amorphous InGaZnO4 quenched at 3 K/ps, Ga atom (bonded to 4 O; 3.88 Å from the defect) at an O vacancy holding one H (charge +1; as H on metal; the missing O was bonded to 1 In, 1 Ga and 1 Zn; nearest metals In at 1.7 Å, Ga at 2.1 Å, Zn at 2.2 Å, Zn at 2.8 Å and Ga at 3.0 Å)
functional: HSE06 on r2SCAN geometries
remark: such values missed their lab check; a learned potential made the glass
quadrupole coupling C_Q of ⁷¹Ga: -19.2 MHz